Hf0.5Zr0.5O2 + 6.25 at.% Ce (cation basis), orthorhombic Pbca, antipolar, clamped to the polar phase's (111) plane at -1% biaxial strain, in its own lowest orientation, one quasi-random Hf15Zr15Ce2O64 cell | r2SCAN+rVV10 (remark: not checked against measurements) | calculated Eg (counting any defect levels): 2.59 eV
amorphous Ga2O3, Ga atom (bonded to 4 O at 1.83 to 1.89 Å) (the higher in coupling of 2 such), defect-free, quenched sample 3 | HSE06 on r2SCAN geometries (remark: such values missed their lab check; a learned potential made the glass) | gallium-71 quadrupolar coupling C_Q: -12.4 MHz
elementary step AlH2Cl* + * → AlHCl* + H* on Ru(0001) | harmonic transition-state theory on rev-vdW-DF2 (remark: this method missed its lab check on barriers) | base-10 logarithm of the per-site reverse rate constant in s⁻¹ at 300 °C and unit coverages: 12.4 | log10 of the reactive sticking coefficient at 300 °C: 0.0
Cl adsorbed on clean Si(100)-p(2×2) with tilted dimers, 10.2 atoms/nm², 1.18 nm² cell | r2SCAN+rVV10 (remark: a rebuilt layer, which a real surface needn't reach; this method missed its lab check on level shifts) | highest occupied state of the slab relative to the vacuum level: -6.36 eV | LUMO level of the slab relative to vacuum: -4.75 eV
reaction Rh(acac)(CO)2* → Rh(acac)(CO)* + CO* on Rh(111) precovered with 10.2 O per nm², 1.57 nm² cell, acac: acetylacetonate | rev-vdW-DF2 (remark: this method missed its lab check on clean surfaces' barriers; DFT didn't follow the whole path) | energy barrier for the surface reaction from the adsorbed initial state: 0.33 eV
single gas-phase pair of neutral As and Re atoms, lowest electronic state found, relative to the separate atoms | scalar-relativistic Hartree-Fock (remark: not checked against measurements; lacks spin-orbit coupling, which matters here) | interaction energy at a separation of 1.6 Å: 14.40 eV | interaction energy at a separation of 1.8 Å: 5.581 eV | interaction energy at a separation of 2 Å: 1.832 eV | interaction energy at a separation of 2.2 Å: 0.413 eV
anatase titania, F-Mg pair (F_O–Mg_Ti), charge -1, atom: Mg with 5 O at 1.99 to 2.10 Å and 1 F at 2.09 Å, part of the defect | PBEsol ΔSCF on r2SCAN geometries (remark: such values missed their lab check, which had only other elements; the frozen core may make Mg's shifts 10 to 20% too large) | ΔEB(Mg 2p) relative to Mg_Ti (q = -2): 0.35 eV
a-InGaZnO (In:Ga:Zn = 4:1:1), H atom (neighbours Ga at 1.69 Å (which has 4 O), Ga at 1.93 Å (4 O), In at 2.42 Å (5 O); nearest O at 2.60 and 2.64 Å) at an O vacancy holding one H (charge +1; as H on metal; the missing O was bonded to 2 In and 2 Ga; nearest metals Ga at 1.8 Å, Ga at 2.0 Å, In at 2.3 Å, In at 2.4 Å and Ga at 3.4 Å) | DFT-r2SCAN (remark: such values missed their lab check, which had only other elements; a learned potential made the glass) | electric quadrupole coupling constant C_Q of the ²H nucleus: 0.055 MHz | quadrupolar asymmetry parameter ηQ: 0.22
zinc-blende InP [F-43m], Si migration by the vacancy mechanism, path: the lowest for long-range travel, on In's site, paired with a vacancy of In, charge -2 | DFT-PBEsol (remark: the same calculation in r2SCAN missed its lab check) | lowest eigenvalue of the saddle-point elastic dipole tensor relative to the orientation-averaged ground state (positive for lattice expansion): -4.6 eV | intermediate principal value of the saddle-point elastic dipole tensor relative to the orientation-averaged ground state (positive = expansive): -3.6 eV | largest principal value of the saddle-point elastic dipole tensor relative to the orientationally averaged ground-state dipole tensor (positive for lattice expansion): 4.2 eV
LaF3 (0001), reaction La(hfac)* + 2 F* → La vacancy + LaF2(hfac)(g) at a top La atom (originally bonded to 9 F), 1.33 nm² cell | rev-vdW-DF2//r2SCAN+rVV10 (remark: not checked against measurements) | desorption energy of the etching product: 5.07 eV
a-InGaZnO (In:Ga:Zn = 1:2:1), Ga atom (bonded to 4 O; to 5 O without the defect; 2.69 Å from the defect) at an O vacancy (charge +2; the missing O was bonded to 3 Ga; nearest metals Ga at 2.5 Å, Ga at 2.7 Å, Ga at 3.3 Å, Zn at 3.3 Å and Zn at 3.4 Å) | LAK on r2SCAN geometries (remark: such values missed their lab check; a learned potential made the glass; includes a lasting rearrangement of the glass) | gallium-71 quadrupolar coupling C_Q: -13.5 MHz
reaction IrF6* + Si* → IrF5* + SiF* on Si-terminated IrSi(011) (axes b < a < c) | r2SCAN+rVV10//rev-vdW-DF2 (remark: the same calculation in rev-vdW-DF2 missed its lab check; the path may rise further; only an estimate, as no saddle converged; further bonds break past the saddle) | activation energy Ea (reference: reactants adsorbed separately): 0.45 eV
bulk HfF4 [C2/c], etch reaction HfF4(s) + CH3OH(g) → HfF3(OCH3)(g) + HF(g) | HSE06-D3(BJ)//r2SCAN+rVV10 (remark: only r2SCAN+rVV10 has a lab check's verdict) | overall reaction energy per atom removed: 2.70 eV
TiCp adsorbed on Si/Ti-terminated C54-TiSi2(131) (axes a < b < c) | rev-vdW-DF2 | smallest bond length between Ti of the adsorbate and Si of the surface: 2.51 Å | shortest adsorbate-surface Ti-Ti bond length: 2.87 Å | smallest bond length between C of the adsorbate and Ti of the surface: 2.56 Å | longest titanium-carbon bond length in the adsorbate: 2.37 Å | r_max(C–C), adsorbate-internal bonds: 1.44 Å
β-Si3N4(0001) with NH2 at 6.0 × 10¹⁴ cm⁻² and NH at 6.0 × 10¹⁴ cm⁻², reaction N-H* + SiH2(NEt2)2 → N-SiH(NEt2)2* + H2 (first ligand exchange), 1.50 nm² cell | r2SCAN+rVV10 | energy of the slab's highest occupied state with respect to vacuum after reaction and desorption of any gaseous byproduct: -4.32 eV | position of the reacted slab's lowest empty electronic state relative to E_vac after release of any product gas: -0.58 eV | change in outward dipole moment per cell from the pre-reaction to the post-reaction surface (any gaseous product removed): -0.07 e Å
SiO on Si-terminated tetragonal WSi2(112) | rev-vdW-DF2 (remark: this method missed its lab check) | adsorbate binding energy (negative = attractive): -2.45 eV | formation energy referenced to gas-phase H2O, SiH4 and H2: -1.14 eV
surface reaction MoO2Br2* + SiI3* ⟶ MoO2Br* + SiBrI3* on the Si-terminated Mo3Si(110) slab | harmonic transition-state theory on r2SCAN+rVV10//rev-vdW-DF2 (remark: the same calculation in rev-vdW-DF2 missed its lab check on barriers; a much lower path may exist; only an estimate, as no saddle converged) | log₁₀(k1/s⁻¹), forward step, per site with θ = 1 for each adsorbed reactant, T = 200 °C: -0.7 | log₁₀(k1/s⁻¹), forward step, per site with θ = 1 for each adsorbed reactant, T = 300 °C: 1.6 | log₁₀(k1/s⁻¹), forward step, per site with θ = 1 for each adsorbed reactant, T = 400 °C: 3.2 | base-10 logarithm of the per-site reverse rate constant in s⁻¹ at 300 °C and unit coverages: 5.2
the reactant complex of the gas-phase abstraction Ru(dmpd)2 + CH3 → Ru(CH3C(CH2)CHC(CH2)CH2)(dmpd) + CH4, doublet; dmpd: 2,4-dimethylpentadienyl | PBE0-D3(BJ)//ωB97X-D3(BJ) (remark: not checked against measurements) | enthalpy at 298 K with respect to the infinitely separated reactants: -3.0 kJ/mol
the gas-phase dissociative electron attachment e⁻ + IrH(CO)3 → Ir(CO)3 + H⁻ | B2GP-PLYP-D3(BJ)//ωB97X-D3(BJ) (remark: not checked against measurements) | thermodynamic energy threshold E_thr at 0 K: 2.79 eV
H-terminated GaN(0001)-(2×2) with N adatoms, reaction H(g) + H* → H2(g) (abstraction by a radical) at a surface N adatom, 1.05 nm² cell | ωB97M-V//r2SCAN+rVV10 (remark: not checked against measurements) | E_ads of the unreacted molecule (negative = bound): 0.08 eV | net reaction energy including product desorption, from separated reactants to separated products: 0.44 eV | E(adsorbed products) − E(separated reactants), before desorption: 0.38 eV | product desorption energy: 0.05 eV
short-circuited Pd(001)/PbTiO3(001)/Pd(001) capacitor with a tetragonal P4mm film, 16 cation planes thick, ending in TiO2 below and PbO above, fcc Pd strained to fit the film, abrupt single-domain model, polarized away from the top interface | LDA on r2SCAN+rVV10 geometries (remark: the same calculation in HSE06 missed its lab check; carriers spilled into the film in r2SCAN+rVV10, so barriers and fields reflect a pinned band edge, not the interface) | EC − EF at the interface that the polarisation points away from: 1.18 eV | n-type Schottky barrier with polarisation pointing towards the interface: -0.15 eV | hole Schottky barrier height with polarization pointing away from the interface: 0.36 eV | hole barrier Φh at the interface with positive bound polarization charge: 1.68 eV
4H-SiC (P63mc) with Sb on 1.56% of the Si sites (7.6×10²⁰ cm⁻³), periodic array of neutral dopants, site beside 4 C (hexagonal), at the undoped r2SCAN lattice, site symmetry 3m, no spin-orbit coupling | HSE06 on r2SCAN geometries (remark: this method missed its lab check; another form is close in energy, and other methods may prefer it) | calculated dopant-induced band-gap change ΔEg between host-derived band edges: -0.047 eV
solid Ga2(OtBu)2(Me)2Cl2, molecular crystal, space group P21/c, 2 formula units per primitive cell | rev-vdW-DF2 | calculated density: 1.519 g cm⁻³ | unique-axis lattice constant: 15.110 Å
a-SiCN:H with 39 at.% H (modeled as Si36N22C28H54), reaction Si-H + H2 → Si-H + H2 of one molecule with one Si-H bond, at one 1.49 Å bond picked as typical, with the attacked Si bonded to 1 H, 1 N and 2 C, and the leaving H to 1 Si | r2SCAN on r2SCAN+rVV10 geometries (remark: barely checked against measurements; the glass is a bond-switching model; other bonds change too; probably about 0.2 eV too low, to judge by coupled cluster on molecules) | barrier height ΔE‡ relative to the infinitely separated molecule and glass: 2.58 eV | barrier to reaction from the molecule's energetically most favourable state beside the bond: 2.45 eV